Simulation summary

formula	space group	functional	remark	E_form [eV atom⁻¹]
ScAuSe₂	R-3m, No. 166	SCAN+rVV10	doubtful: it includes the strain energy of another functional's geometry	-0.9